- rhombohedral Ni$_2$Co$_3$ (R-3m): DFT (r2SCAN) density of states at the Fermi level 0.79 per eV per atom
- vistepite (SnMn$_4$H$_2$Si$_4$B$_2$O$_{18}$), 119Sn Mössbauer spectrum: DFT (r2SCAN) Sn IS vs. CaSnO$_3$ or SnO$_2$ 0.03 mm/s, Mössbauer quadrupole splitting of tin 0.37 mm/s, main component V$_{zz}$ of the EFG tensor at Sn -3.99 ×10²¹ V/m², EFG asymmetry (Sn) 0.89
- monoclinic Ce$_2$P$_3$N$_7$ (C2/c): DFT (r2SCAN) mean atoms-in-molecules (AIM) basin volume for Ce 18.3 Å³, mean atoms-in-molecules (AIM) basin volume for P 3.5 Å³, mean atoms-in-molecules (AIM) basin volume for N 14.2 Å³
- monoclinic MnAgBrCl$_6$ (C2): r2SCAN+U+rVV10 effective mass of electrons 6.50 m₀